First-principles data

AlMnFe₂ in I4/mmm, No. 139, (1 0 0) slab / DFT (r2SCAN) / work function 4.2 eV
In₂CuSc in Cmcm, No. 63, (1 1 2) slab / r2SCAN+rVV10 / work function 4.3 eV
ZrSc₄O in C2/c, No. 15, (3 3 1) slab / r2SCAN+rVV10 / work function 3.2 eV
Sn₃Ir₂ in P6₃/mmc, No. 194, (213̄0) slab / DFT-PBEsol / work function 4.5 eV
Ru₃MnTi₄ in P4/mmm, No. 123, (1 1 3) slab / DFT (r2SCAN) / work function 3.8 eV
La5Pb2As in Pbam, (100) surface / r2SCAN+rVV10 / work function 2.7 eV
Hf2N in P42/mnm, (111) surface / r2SCAN+rVV10 / work function 4.1 eV
Au₄Mg₅Ge in C2/m, No. 12, (3 1 2̄) slab / DFT (r2SCAN) / work function 4.1 eV
Zr₂HfO in Pnna, No. 52, (2 1 0) slab / r2SCAN+rVV10 / work function 3.8 eV
CdSn2Te3 in P-3m1, (01-12) surface / r2SCAN+rVV10 / work function 4.4 eV
Nb₄TiC₄ in C2/m, No. 12, (3 1 2̄) slab / DFT (r2SCAN) / work function 3.8 eV
YRu in Pm-3m, (110) surface / DFT (r2SCAN) / work function 3.8 eV